DFT results

formula; symmetry; case; functional; remark; result
tetragonal Y5Ir4Ni; No. 123; -; HISS; -; density of states N(E) averaged over approximately E_F ± 0.2 eV 0.236 states/eV per atom
orthorhombic LaAgZn2 (001); No. 62; film 15.3 angstroms in thickness; BLYP; -; density of states N(E) averaged over approximately E_F ± 0.2 eV 0.761 states/eV per atom
monoclinic Sc3TaNb2C6 (010); No. 12; film 4.8 angstroms in thickness; PBEsol; -; density of states N(E) averaged over approximately E_F ± 0.2 eV 0.501 states/eV per atom
Ca4Se3; R-3m; -; SG4; -; density of states N(E) averaged over approximately E_F ± 0.2 eV 0.201 states/eV per atom
tetragonal Ba2RhPdGa (101); No. 129; film 8.5 angstroms in thickness; HSE06; -; density of states N(E) averaged over approximately E_F ± 0.2 eV 0.448 states/eV per atom
trigonal Zr4CN3 (11-20); No. 164; film 8.0 angstroms in thickness; HISS; -; density of states N(E) averaged over approximately E_F ± 0.2 eV 0.429 states/eV per atom
Bi2AsTe; R-3m; (10-10) surface, 6.5 Å film; r²SCAN+SOC; doubtful; density of states N(E) averaged over approximately E_F ± 0.2 eV 0.402 states/eV per atom
L12 Fe3Ga (311); -; film 4.3 angstroms in thickness; r²SCAN; -; "density of states N(E) averaged over approximately E_F ± 0.2 eV 0.576 states/eV per atom; spin polarization near the Fermi level -35.08 %; maximum atom-resolved spin moment 3.003 μ_B"
orthorhombic Hf2BN (001); No. 63; film 9.5 angstroms in thickness; mBEEF; -; density of states N(E) averaged over approximately E_F ± 0.2 eV 0.425 states/eV per atom
orthorhombic CoSeBr; No. 59; -; rVV10; -; "density of states N(E) averaged over approximately E_F ± 0.2 eV 0.365 states/eV per atom; Voigt–Reuss–Hill shear modulus 23.95 GPa; polycrystalline Young's modulus (Hill) 59.16 GPa; maximum atom-resolved spin moment 0.118 μ_B; VRH Poisson's ratio 0.235"
tetragonal IrCo2Al (110); No. 123; film 5.5 angstroms in thickness; PBEsol; doubtful; "density of states N(E) averaged over approximately E_F ± 0.2 eV 1.425 states/eV per atom; spin polarization near the Fermi level -13.92 %"
orthorhombic La2AgCu (110); No. 26; film 11.0 angstroms in thickness; r²SCAN; -; density of states N(E) averaged over approximately E_F ± 0.2 eV 1.014 states/eV per atom
monoclinic Mg2IrZn2; No. 15; -; WC; -; density of states N(E) averaged over approximately E_F ± 0.2 eV 0.374 states/eV per atom
hexagonal Nb2Ni3Si (10-10); No. 194; film 8.3 angstroms in thickness; PBEsol; -; density of states N(E) averaged over approximately E_F ± 0.2 eV 1.293 states/eV per atom
monoclinic Zr2Ti3Ge4 (010); No. 14; film 6.9 angstroms in thickness; r²SCAN+D3(BJ)-ATM; -; density of states N(E) averaged over approximately E_F ± 0.2 eV 0.833 states/eV per atom
tetragonal Ti2VCN2 (001); No. 139; film 12.7 angstroms in thickness; LDA; -; density of states N(E) averaged over approximately E_F ± 0.2 eV 0.448 states/eV per atom